crystal & space group & case & theory & remark & result \\
\hline
In2Ga6As5Sb3 & P3m1 & S substituting for As (site 3 of 5), 1 in 15 & DFT-PBEsol & doubtful & net spin moment of the cell 0.497 μB; largest spin moment on one atom 0.038 μB \\
Cd2Zn3S3Se2 & Cm & neutral S vacancy (next to 1 Cd and 3 Zn), 30-atom cell, from the pure elements & hybrid DFT (HSE06) & doubtful: it includes the strain energy of another functional's geometry & defect formation energy 3.4 eV \\
TaTeSe3 & Ama2 & - & DFT-PBEsol & - & energy of formation -0.5 eV per atom \\
Cu6Zn5Al & Cmmm & (010) surface, 12.6 Å film & SOGGA & doubtful: it includes the strain energy of another functional's geometry & surface energy 1.5 J/m² \\
monoclinic Al$_{6}$As$_{5}$Ga$_{2}$Sb$_{3}$ & Cm, #8 & neutral vacant gallium site (Va$_\text{Ga}$) (next to 2 As and 2 Sb), 32-site supercell & hybrid DFT (HSE06) & doubtful & theoretical widest gap near the Fermi level 0.522 eV \\
HgZn2SSe2 & P3m1 & Al substituting for Hg, 1 in 4 & hybrid DFT (HSE06) & - & theoretical widest gap near the Fermi level 1.337 eV; theoretical gap between filled and empty levels 0.000 eV \\
tetragonal CdLiPSe$_{4}$ & I$\bar{4}$, #82 & (100) face, 12.4-Å-thick slab & HISS+SOC & - & ionization potential 6.8 eV \\
monoclinic Ca$_{2}$IrNiO$_{6}$ (calcium iridium nickel oxide) & C2/m, #12 & iridium-site palladium (Pd$_\text{Ir}$), 1/4 substitution & LDA+U & doubtful: the moment doesn't fit the electron count, so bands are partly filled on this k-mesh & net spin moment of the cell 10.68 μB; largest spin moment on one atom 1.678 μB \\
monoclinic Al$_{3}$As$_{4}$Ga$_{5}$Sb$_{4}$ & Cm, #8 & gallium-site mercury (Hg$_\text{Ga}$) (site 4 of 5), doped with 20% mercury & DFT (r2SCAN) & - & lattice constant a 27.95 Å; lattice constant b 4.165 Å; lattice constant c 7.242 Å; mean distance from the doped site to its 4 nearest neighbours 2.734 Å; change in volume per atom 1.590 % \\
orthorhombic Mn-Pt-Ni compound Mn$_{3}$Pt$_{2}$Ni$_{5}$ & Pmmm, #47 & (110) face, 4.2-Å-thick slab & hybrid DFT (HSE06) & - & net moment 1.8 μB per atom \\
hexagonal Mo-Ir-Rh compound Mo$_{2}$Ir$_{3}$Rh$_{3}$ & P$\bar{6}$m2, #187 & iridium-site iron (Fe$_\text{Ir}$), 1/9 substitution & hybrid DFT (HSE06) & - & density of states within about 0.4 eV of the Fermi level 0.521 states/eV per atom; spin polarisation near the Fermi level -3.85 %; net spin moment of the cell 0.693 μB; largest spin moment on one atom 3.196 μB \\
monoclinic ordered GeS$_{0.5}$Te$_{0.5}$ & P2$_{1}$/m, #11 & - & DFT (r2SCAN) & - & volume 25 Å³ per atom \\
half-Heusler AuSnTm & - & - & LDA (VWN) & - & net moment 0.5 μB per atom \\
tetragonal Fe-Rh-Au compound Fe$_{2}$RhAu & P4/mmm, #123 & gold-site silver (Ag$_\text{Au}$), 1/8 substitution & HSE12 & doubtful: the cells may be in different spin or electronic states, so their differences needn't come from the stated change & density of states within about 0.4 eV of the Fermi level 0.265 states/eV per atom; spin polarisation near the Fermi level -44.28 %; net spin moment of the cell 61.46 μB; largest spin moment on one atom 3.597 μB \\
Ta3NbPt5 & Imm2 & - & PET-OMat-S (machine-learned potential) & - & transverse speed of sound in a polycrystal 1.968 km/s; elastic Debye temperature 258.7 K \\
Ca2PdCuP2 & P-6m2 & Pt substituting for Pd, 1 in 4 & hybrid DFT (HSE06) & doubtful: it includes the strain energy of another functional's geometry & substitution energy -0.3 eV \\
hexagonal Pd$_{7}$B$_{3}$ (palladium boride) & P6$_{3}$mc, #186 & neutral vacant boron site (Va$_\text{B}$), in the palladium-rich limit, using a cell of 40 atoms & DFT (r2SCAN) & - & defect formation energy -0.2 eV \\
β-Al$_{2}$O$_{5}$Ti & - & titanium-site ruthenium (Ru$_\text{Ti}$), doped with 25% ruthenium & DFT-PBEsol & doubtful: the cell isn't fully relaxed & net spin moment of the cell 2 μB; largest spin moment on one atom 1.146 μB \\
monoclinic GeSSeSn & Pc, #7 & - & rev-vdW-DF2 & - & theoretical band gap 0.8 eV \\
rhombohedral B$_{2}$Ba$_{2}$MgO$_{6}$ & R$\bar{3}$m, #166 & boron-site cadmium (Cd$_\text{B}$), 1/8 substitution & mTASK & - & net spin moment of the cell 0.999 μB; largest spin moment on one atom 0.216 μB \\
MoSi2-type Au2Al & I4/mmm & - & hybrid DFT (HSE06) & - & density of states within about 0.4 eV of the Fermi level 0.206 states/eV per atom \\
rhombohedral Co-Ni-Cu compound CoNi$_{2}$Cu$_{5}$ & R3m, #160 & (11$\bar{2}$0) face, 5.0-Å-thick slab & r2SCAN+rVV10 & doubtful: it includes the strain energy of another functional's geometry & surface energy 2.4 J/m² \\
tetragonal Ba$_{2}$Pd$_{4}$GaSb$_{3}$ (barium palladium gallium antimonide) & P$\bar{4}$m2, #115 & neutral vacant barium site (Va$_\text{Ba}$), 30-site supercell & DFT (r2SCAN) & - & mean outward shift of the defect site's first shell of neighbours -0.030 Å; largest shift of a host atom 0.136 Å \\
orthorhombic Al$_{2}$O$_{5}$Si & Pnnm, #58 & aluminum-site nickel (Ni$_\text{Al}$) (6-fold site), 1/8 substitution & DFT-PBEsol & - & substitution energy 6.2 eV \\